{"formula": "MnP-type zirconium monotelluride(001) surface", "case": "thickness t = 10.6 Å", "xc": "PBE", "surface energy [J/m²]": 1.03}
{"formula": "Nb3CN2(010) surface", "sg": "Amm2", "case": "thickness t = 18.3 Å", "xc": "PET-MAD-S 1.6 (machine-learned potential)", "surface energy [J/m²]": 3.02}
{"formula": "MgGeO2(001) surface", "sg": "Pnma", "case": "thickness t = 10.1 Å", "xc": "PBEsol", "surface energy [J/m²]": 0.53}
{"formula": "orthorhombic calcium hydride(010) surface", "case": "thickness t = 8.9 Å", "xc": "PBE", "surface energy [J/m²]": 0.65}
{"formula": "lithium metal(001) surface", "sg": "Fm-3m", "case": "thickness t = 12.9 Å", "xc": "LDA", "surface energy [J/m²]": 0.62}
{"formula": "rock-salt ThN", "sg": "Fm-3m", "case": "(001) surface, 10.2 Å film", "xc": "r2SCAN", "surface energy [J/m²]": 1.22}
{"formula": "WMnCo2P2(100) surface", "sg": "Pmn2_1", "case": "thickness t = 5.3 Å", "xc": "PBEsol", "surface energy [J/m²]": 2.64}
{"formula": "H2Cd2O2BrCl(11-20) surface", "sg": "P3m1", "case": "thickness t = 5.5 Å", "xc": "PBEsol", "surface energy [J/m²]": 0.35}
{"formula": "beta-silicon nitride(0001) surface", "case": "thickness t = 5.9 Å", "xc": "LDA", "remark": "doubtful: it includes the strain energy of another functional's geometry", "surface energy [J/m²]": 3.09, "observed": "Si3N4 (phase not stated): mean surface energy 1.8 J/m² (powder, clean, not oxidised)"}
{"formula": "cubic indium nitride(110) surface", "case": "thickness t = 14.1 Å", "xc": "PBE", "remark": "doubtful: it includes the strain energy of another functional's geometry", "surface energy [J/m²]": 1.34}
{"formula": "Ti", "sg": "P6/mmm", "case": "(11-20) surface, 6.8 Å film", "xc": "spline MEAM (force field)", "surface energy [J/m²]": 1.59, "observed": "Ti (phase not stated): mean surface energy 1.69 J/m² (at melting point)"}
{"formula": "tantalum diarsenide(110) surface", "sg": "C2/m", "case": "thickness t = 9.5 Å", "xc": "PET-OMat-S (machine-learned potential)", "surface energy [J/m²]": 1.18}
{"formula": "FeCu4Al5(101) surface", "sg": "P4/mmm", "case": "thickness t = 11.5 Å", "xc": "LDA", "remark": "doubtful: it includes the strain energy of another functional's geometry", "surface energy [J/m²]": 1.92}
{"formula": "NbV(100) surface", "sg": "Cmmm", "case": "thickness t = 9.6 Å", "xc": "MACE-MPA-0 (machine-learned potential)", "surface energy [J/m²]": 2.25}
{"formula": "RuNiAl2(110) surface", "sg": "P4/mmm", "case": "thickness t = 10.5 Å", "xc": "MACE-MPA-0 (machine-learned potential)", "surface energy [J/m²]": 1.96}
{"formula": "aluminum(111) surface", "sg": "Fm-3m", "case": "thickness t = 14.0 Å", "xc": "r2SCAN", "surface energy [J/m²]": 0.92, "observed": "Al (fcc, Fm-3m): mean surface energy 1.169 J/m² (polycrystal, ultrasonic measurement)"}